First-principles data

formula & symmetry & case & expt. & functional & remark & formation energy [eV] \\
\hline
WSiC2 & #186 & point defect V_{C}⁰ (3-fold site), 32-atom simulation cell, with respect to the elemental phases & - & PBEsol & doubtful: it includes the strain energy of another functional's geometry & 1.78 \\
Zn2NCl & #156 & point defect V_{Cl}⁰, 36-atom supercell, +2% in-plane biaxial strain, (0001)-oriented in the ordered crystal's frame, pure-element reservoirs & - & LDA & doubtful: it includes the strain energy of another functional's geometry & 3.27 \\
WC-type NbN & - & point defect V_{Nb}⁰, 36-site supercell, μ_Nb at the Nb-rich limit & - & SevenNet-l3i5 (machine-learned potential) & - & 3.90 \\
InGaAlN3 & #156 & point defect Ga_{Al}⁰ (site 1 of 2), 36-atom simulation cell, with respect to the elemental phases & - & PBE+D3(BJ) & doubtful: it includes the strain energy of another functional's geometry & 1.65 \\
orthorhombic BaSi2 & - & point defect V_{Si}⁰ (site 3 of 3), 24-site supercell, μ_Ba at the Ba-rich limit & - & PBE & - & 0.56 \\
SnGe7 & #25 & point defect H_{i}⁰, 32-site supercell, μ_Sn at the Sn-rich limit & - & PBE & - & 1.15 \\
SnGeBi4Se4Te4 & - & point defect Sn_{Bi}⁰ (site 2 of 4) in a sheet, 28-atom simulation cell, with respect to the elemental phases & - & LDA & doubtful: it includes the strain energy of another functional's geometry & -0.17 \\
ZrTiNbN3 & #44 & point defect Ti_{Zr}⁰, 30-atom simulation cell, with respect to the elemental phases & - & MACE-MPA-0 (machine-learned potential) & - & -0.07 \\
Ta2V3Mn & #166 & point defect v_{V}⁰, 24-atom simulation cell, with respect to the elemental phases & - & PBEsol & - & 3.66 \\
Mg2Zn3S4Se & #160 & point defect S_{Se}⁰, 40-atom simulation cell, with respect to the elemental phases & - & PBEsol & - & -0.54 \\
Si2GeN4 & #1 & point defect V_{Si}⁰ (site 8 of 8), 28-atom simulation cell, with respect to the elemental phases & - & WC & doubtful: it includes the strain energy of another functional's geometry & 11.50 \\
Ge4S7Se & R3m & neutral Ge vacancy (next to 6 S), 24-atom cell, from the pure elements & - & PBEsol & - & 4.63 \\
Au & Fm-3m & neutral Au vacancy, 27-atom cell, from the pure elements & Au (fcc, Fm-3m): vacancy formation energy 1 eV & MACE-MPA-0 (machine-learned potential) & - & 0.45 \\
Hf7ZrCN7 & #1 & point defect V_{N}⁰ (site 6 of 7), 32-atom simulation cell, with respect to the elemental phases & - & PBE & doubtful: it includes the strain energy of another functional's geometry & 3.35 \\
SnGeO4 & Cmmm & neutral Sn-on-Ge antisite, 24-atom cell, from the pure elements & - & SevenNet-l3i5 (machine-learned potential) & - & -0.07 \\
CdZn2S2Se & #119 & point defect V_{Cd}⁰, 30-atom simulation cell, with respect to the elemental phases & - & PET-MAD-S 1.6 (machine-learned potential) & - & 3.93 \\
HfO2 & P42/nmc & neutral O vacancy, under +1% of biaxial strain in the (001) plane, 24-atom cell, Hf-rich & - & MACE-MPA-0 (machine-learned potential) & - & 0.26 \\
Au2Cu & #164 & point defect H_{i}⁰, 27-site supercell, μ_Au at the Au-rich limit & - & PBE & - & 0.51 \\
β-Si3N4 & #176 & point defect V_{Si}⁰, 28-site supercell, μ_N at the N-rich limit & - & SevenNet-0 (machine-learned potential) & - & 8.21 \\
Ge3Si3N8 & #174 & point defect V_{N}⁰ (next to 1 Ge and 2 Si), 28-atom simulation cell, with respect to the elemental phases & - & PBE & - & 4.20 \\
SrSe2 & #140 & point defect V_{Se}⁰, 24-site supercell, μ_Se at the Se-rich limit & - & SCAN & doubtful: it includes the strain energy of another functional's geometry & 0.96 \\
Mo2Se3Te & P3m1 & neutral Mo vacancy (next to 3 Se and 3 Te), 24-atom cell, from the pure elements & - & r2SCAN+D3(BJ) & - & 4.03 \\
Cd2SSe & #156 & point defect Se_{i}⁰, 36-atom simulation cell, with respect to the elemental phases & - & r2SCAN & doubtful: it includes the strain energy of another functional's geometry & 1.28 \\
AuGaTe2 & #156 & point defect V_{Te}⁰ (next to 1 Au and 3 Ga), 36-atom simulation cell, with respect to the elemental phases & - & LDA & - & 1.41 \\
Mg2CdZnTe4 & #6 & point defect Te_{Mg}⁰ (site 1 of 2), 32-atom simulation cell, with respect to the elemental phases & - & PBEsol & - & 3.08 \\
tetragonal YOCl & - & point defect H_{i}⁰, 24-atom simulation cell, with respect to the elemental phases & - & LDA & doubtful: it includes the strain energy of another functional's geometry & 3.29 \\
Pb2SSe & #47 & point defect Se_{S}⁰, +0.75% biaxial strain in the (100) plane (cubic {110}), 32-atom supercell, referenced to the pure elements & - & PBE & - & -0.07 \\
Laves phase CsBi2 & Fd-3m & neutral Bi interstitial, 24-atom cell, Cs-rich & - & r2SCAN+D3(BJ) & doubtful: it includes the strain energy of another functional's geometry & 2.65 \\
Al2TeSe & - & point defect Te_{Se}⁰ in a sheet, 36-atom simulation cell, with respect to the elemental phases & - & PBEsol & - & 0.59 \\
Hf3SSe5 & #156 & point defect V_{Se}⁰ (site 4 of 5), 36-atom simulation cell, with respect to the elemental phases & - & r2SCAN+D3(BJ) & - & 4.18 \\
Zr3Cu2Zn & #227 & point defect O_{i}⁰, 24-atom simulation cell, with respect to the elemental phases & - & MACE-MPA-0 (machine-learned potential) & - & -5.50 \\
Ga3Al3NAs5 & Pmm2 & neutral Ga vacancy (site 1 of 3), 24-atom cell, from the pure elements & - & PBE & - & 3.17 \\